[DFT (r2SCAN)] gallium arsenide (GaAs), H interstitial defect, ground-state configuration along the migration path (remark: this method missed its lab check): relaxation volume (charge +1, Fermi level at the valence band top) = 13.1 Å³, relaxation volume (charge +1, Fermi level at the conduction band bottom) = 30.8 Å³
[DFT (r2SCAN)] silicon (Si), substitutional Cd, lowest-energy structure taken separately for each charge (remark: the spin is unsure): relaxation volume (charge 0) = 10.1 Å³, slope of the formation energy with tensile biaxial strain in the (001) plane (charge 0) = -77 meV/%, slope of the formation energy with tensile strain under uniaxial stress along [110] (charge 0, minimum over orientations) = -50 meV/%, slope of the formation energy with tensile strain under uniaxial stress along [110] (charge 0, maximum over orientations) = -23 meV/%
[hybrid DFT (HSE06)] beta-Ga2O3 [C2/m], B on Ga's site next to a vacancy of Ga, in the lowest form on its migration path (remark: a rival form or path lies close; not checked against measurements): relaxation volume (charge -3, Fermi level at the valence band top) = 2.2 Å³, relaxation volume (charge -3, Fermi level at the conduction band bottom) = -20.1 Å³
[DFT (r2SCAN)] nickel monoaluminide (NiAl) [Pm-3m, No. 221], Cu substituting for Al: relaxation volume (216-site supercell) = -1.8 Å³, distance from the defect atom to the nearest Ni atom = 2.51 Å, Bader charge of the Cu defect atom = -0.11 e
[DFT (r2SCAN)] θ-alumina, complex of Mg substituting for Al and a H interstitial defect, lowest-energy structure taken separately for each charge (remark: not checked against measurements): relaxation volume (charge 0) = 6.6 Å³, slope of the formation energy with tensile biaxial strain in the (001) plane (charge 0) = -165 meV/%, slope of the formation energy with tensile strain under uniaxial stress along [100] (charge 0) = -64 meV/%
[DFT (PBEsol)] molybdenum (Mo), substitutional Sn (remark: this method missed its lab check): relaxation volume = 3.8 Å³, slope of the formation energy with tensile biaxial strain in the (110) plane = -72 meV/%, slope of the formation energy with tensile strain under uniaxial stress along [100] = -32 meV/%
[DD-r²SCAN] aluminum nitride (AlN), complex of Mg substituting for Al and Si substituting for Al, lowest-energy structure taken separately for each charge (remark: not checked against measurements): relaxation volume (charge +1, Fermi level at the valence band top) = 1.8 Å³, relaxation volume (charge +1, Fermi level at the conduction band bottom) = 8.9 Å³, slope of the formation energy with tensile biaxial strain in the (001) plane (charge +1, Fermi level at the valence band top) = -1 meV/%, slope of the formation energy with tensile strain under uniaxial stress along [100] (charge +1, Fermi level at the valence band top, minimum over orientations) = -10 meV/%, slope of the formation energy with tensile strain under uniaxial stress along [100] (charge +1, Fermi level at the valence band top, maximum over orientations) = 4 meV/%
[DD-r²SCAN] IGZO (InGaZnO4) [P2/m, No. 10], Fe substituting for Ga, ordered cation arrangement, most stable geometry at each charge q (remark: not checked against measurements): relaxation volume (charge +1, Fermi level at the valence band top) = 0.9 Å³, relaxation volume (charge +1, Fermi level at the conduction band bottom) = 4.6 Å³
[DD-r²SCAN] zinc-blende Si0.5Ge0.5, Co substituting for Si, ordered phase of the alloy, minimum-energy defect configuration at each q (remark: not checked against measurements): relaxation volume (charge 0) = -2.3 Å³, slope of the formation energy with tensile biaxial strain in the (001) plane (charge 0, minimum over orientations) = -25 meV/%, slope of the formation energy with tensile biaxial strain in the (001) plane (charge 0, maximum over orientations) = 99 meV/%, slope of the formation energy with tensile strain under uniaxial stress along [110] (charge 0, minimum over orientations) = -12 meV/%, slope of the formation energy with tensile strain under uniaxial stress along [110] (charge 0, maximum over orientations) = 48 meV/%
[RPBE] Al [Fm-3m], Nb on Al's site next to a vacancy of Al, in the lowest form on its migration path (remark: the same calculation in PBEsol missed its lab check): relaxation volume = -5.6 Å³
[hybrid DFT (HSE06)] hafnium silicate (HfSiO4) [I41/amd, No. 141], complex of a H interstitial defect and a H interstitial defect, lowest-energy structure taken separately for each charge (remark: not checked against measurements): relaxation volume (charge -2, Fermi level at the valence band top) = 4.8 Å³, relaxation volume (charge -2, Fermi level at the conduction band bottom) = -3.1 Å³, slope of the formation energy with tensile biaxial strain in the (001) plane (charge -2, Fermi level at the valence band top) = 38 meV/%, slope of the formation energy with tensile strain under uniaxial stress along [100] (charge -2, Fermi level at the valence band top) = 18 meV/%
[hybrid DFT (HSE06)] beta-silicon nitride [P63/m, No. 176], Sb substituting for N, lowest-energy structure taken separately for each charge (remark: not checked against measurements): relaxation volume (charge +2, Fermi level at the valence band top) = 20.3 Å³, relaxation volume (charge +2, Fermi level at the conduction band bottom) = 24.7 Å³, slope of the formation energy with tensile biaxial strain in the (001) plane (charge +2, Fermi level at the valence band top) = -848 meV/%, slope of the formation energy with tensile strain under uniaxial stress along [100] (charge +2, Fermi level at the valence band top) = -245 meV/%
[DFT (r2SCAN)] anatase (titanium dioxide), Sn substituting for Ti, lowest-energy structure taken separately for each charge (remark: not checked against measurements): relaxation volume (charge +1, Fermi level at the valence band top) = 8.4 Å³, relaxation volume (charge +1, Fermi level at the conduction band bottom) = 7.9 Å³
[DFT (r2SCAN)] Ir [Fm-3m], Ge on Ir's site: relaxation volume (216-site supercell) = 0.3 Å³, distance from the defect atom to the nearest Ir atom = 2.72 Å, Bader charge of the Ge defect atom = 0.73 e
[DFT (r2SCAN)] CaSi [Cmcm], Ca vacancy: relaxation volume (192-site supercell) = -2.2 Å³, distance from the vacant site to the nearest Si atom = 3.12 Å
[DFT (r2SCAN)] titanium nitride (TiN), Fe substituting for Ti (remark: not checked against measurements): relaxation volume = -0.2 Å³, local moment on the solute = 3.3 μB, change in the total moment from the defect = 3.6 μB, slope of the formation energy with tensile biaxial strain in the (001) plane = 5 meV/%, slope of the formation energy with tensile strain under uniaxial stress along [100] = 2 meV/%
[DFT (r2SCAN)] Ru2Al3 [I4/mmm, No. 139], diffusion of interstitial F, F surrounded by 2 Al and 2 Ru at the rate-determining saddle point for three-dimensional diffusion (remark: rough, from a coarse k-mesh): relaxation volume = 15.0 Å³
[DFT (r2SCAN)] Ru [P63/mmc], Ca on Ru's site: relaxation volume (216-site supercell) = 8.5 Å³, distance from the defect atom to the nearest Ru atom = 2.74 Å, Bader charge of the Ca defect atom = 1.14 e
[DFT (PBEsol)] bcc iron, substitutional Cu (remark: the same calculation in RPBE missed its lab check): relaxation volume = 0.5 Å³, slope of the formation energy with tensile biaxial strain in the (110) plane = -8 meV/%, slope of the formation energy with tensile strain under uniaxial stress along [100] = -2 meV/%
[DFT (r2SCAN)] A-type lanthanum oxide, Mn substituting for La, lowest-energy structure taken separately for each charge (remark: not checked against measurements): relaxation volume (charge 0) = -5.3 Å³
[hybrid DFT (HSE06)] low quartz (silica), complex of As substituting for Si and N substituting for O, lowest-energy structure taken separately for each charge (remark: not checked against measurements): relaxation volume (charge 0) = -1.4 Å³, slope of the formation energy with tensile biaxial strain in the (001) plane (charge 0) = 8 meV/%, slope of the formation energy with tensile strain under uniaxial stress along [100] (charge 0, minimum over orientations) = -1 meV/%, slope of the formation energy with tensile strain under uniaxial stress along [100] (charge 0, maximum over orientations) = 12 meV/%
[DFT (r2SCAN)] zinc-blende AlAs [F-43m], C on As's site next to O on As's site, in its lowest form at each charge (remark: the pair may not be bound; not checked against measurements): relaxation volume (charge -2, Fermi level at the valence band top) = -51.3 Å³, relaxation volume (charge -2, Fermi level at the conduction band bottom) = -45.0 Å³, slope of the formation energy with tensile biaxial strain in the (001) plane (charge -2, Fermi level at the valence band top, minimum over orientations) = 195 meV/%, slope of the formation energy with tensile biaxial strain in the (001) plane (charge -2, Fermi level at the valence band top, maximum over orientations) = 371 meV/%, slope of the formation energy with tensile strain under uniaxial stress along [110] (charge -2, Fermi level at the valence band top, minimum over orientations) = 47 meV/%, slope of the formation energy with tensile strain under uniaxial stress along [110] (charge -2, Fermi level at the valence band top, maximum over orientations) = 185 meV/%
[DFT (r2SCAN)] platinum dialuminide (PtAl2) [Fm-3m, No. 225], F interstitial defect, F at its preferred site, with 2 Al and 1 Pt in its coordination shell (remark: rough, from a coarse k-mesh): relaxation volume = 13.4 Å³
[r²SCAN (VASP)] indium phosphide (InP) [F-43m, No. 216], B_In at the ISF on the (111) plane, charge state 0: relaxation volume (far from the fault) = -37.8 Å³